Calculated properties

According to transition-state theory on rev-vdW-DF2//r2SCAN+rVV10, the reaction O-[C3H9Si]* + Co(iPr-amd)2 → O-Co(iPr-amd)* + [C3H9Si]iPr-amd (Co(iPr-amd)2 = bis(N,N'-diisopropylacetamidinato)cobalt) at a full inhibitor layer of (dimethylamino)trimethylsilane (bound by SiMe3(NMe2) + H* → SiC3H9* + C2H7N; 2.8 per nm²), less one molecule per cell, on amorphous SiO2 film surface with an areal OH density of 4.1/nm² (1.45 nm² supercell, gas pressure 10 Pa) (remark: not checked against measurements; a higher saddle may lie on the way; an unconfirmed saddle; one patch of a glass that a learned potential made; the slab has a lower form; with estimated vibrations) has a decadic logarithm of the rate coefficient in s⁻¹ for reaction out of the adsorbed state at 250 °C of -23.5.

At the transition-state theory on ωB97M-V//r2SCAN+rVV10 level, the reaction HfCl4 → HfCl3* + Cl* at a full inhibitor layer of dichlorodimethylsilane (bound by SiMe2Cl2 + H* → SiC2H6Cl* + HCl; 3.3 per nm²) on amorphous HfO2 film surface with an areal OH density of 6.7/nm² (1.19 nm² supercell, gas pressure 10 Pa) (remark: not checked against measurements; an unconfirmed saddle; one patch of a glass that a learned potential made; the product can fall back, so it assumes a further step that takes 1 s; with estimated vibrations) shows a log10 of net reaction events per site per second at 150 °C, disregarding competing reactions of -18.0, a log10 of net reaction events per site per second at 250 °C, disregarding competing reactions of -17.1 and a log10 of net reaction events per site per second at 350 °C, disregarding competing reactions of -16.5.

According to transition-state theory on rev-vdW-DF2//r2SCAN+rVV10, the reaction NiCp2 → Ni(C5H5)* + C5H5* (NiCp2 = bis(cyclopentadienyl)nickel) at a full inhibitor layer of butanethiol (bound by BuSH → C4H9S* + ½ H2; 5.6 per nm²) on bare TiN(100) slab (1.78 nm² supercell, gas pressure 10 Pa) (remark: not checked against measurements; from a constrained structure, not a true saddle; the final products' energy is unknown; the inhibitors move aside, over an unknown barrier; the reference layer relaxed to a lower form; with estimated vibrations) has a log10 of net reaction events per site per second at 150 °C, disregarding competing reactions of -76.7, a log10 of net reaction events per site per second at 250 °C, disregarding competing reactions of -62.1 and a log10 of net reaction events per site per second at 350 °C, disregarding competing reactions of -52.0.

At the transition-state theory on rev-vdW-DF2//r2SCAN+rVV10 level, the reaction [C4H9S]* + Hf(OiPr)4 → OiPr* + [C4H9S]Hf(OiPr)3 (Hf(OiPr)4 = tetraisopropoxohafnium) at a full inhibitor layer of butanethiol (bound by BuSH → C4H9S* + ½ H2; 6.1 per nm²), less one molecule per cell, on clean copper (111) surface (1.48 nm² supercell, gas pressure 10 Pa) (remark: not checked against measurements; a higher saddle may lie on the way; a surface atom is drawn up, over an unknown barrier; an inhibitor lifts off the surface, over an unknown barrier; from a constrained structure, not a true saddle; the separated products may be too high; the true top may be higher; with estimated vibrations) shows a log10 of net reaction events per site per second at 150 °C, disregarding competing reactions of -28.1, a log10 of net reaction events per site per second at 250 °C, disregarding competing reactions of -23.5 and a log10 of net reaction events per site per second at 350 °C, disregarding competing reactions of -20.2.

At the transition-state theory on r2SCAN+rVV10 level, the reaction [C5H7O2]* + HfCp2Me2 → Me* + [C5H7O2]Hf(C5H5)2Me* (HfCp2Me2 = bis(cyclopentadienyl)dimethylhafnium) at a full inhibitor layer of acetylacetone (enol) (bound by Hacac → C5H7O2* + ½ H2; 2.5 per nm²) on clean ruthenium (0001) surface (1.57 nm² supercell, gas pressure 10 Pa) (remark: not checked against measurements; other bonds change too; with estimated vibrations) shows an Arrhenius activation energy for reaction from the adsorbed state (250 °C) of 0.72 eV, a log10 of the pre-exponential factor for the reaction from the adsorbed state in s⁻¹ at 250 °C of 10.6, a decadic logarithm of the rate coefficient in s⁻¹ for reaction out of the adsorbed state at 250 °C of 3.6, a log10 of the backward rate constant (s⁻¹) at 250 °C of -3.2 and a log10 γ (γ = reaction probability per collision) at 250 °C of -6.2.

At the optB88-vdW//r2SCAN+rVV10 level, the reaction [C4H9S]* + MoO2Cl2 → Cl* + [C4H9S]MoO2Cl at a full inhibitor layer of butanethiol (bound by BuSH → C4H9S* + ½ H2; 6.1 per nm²), less one molecule per cell, on clean tungsten (110) surface (1.48 nm² of surface per supercell) (remark: not checked against measurements; the reference layer relaxed to a lower form) shows a reaction energy to the fully separated products, referenced to the separated reactants of 0.93 eV.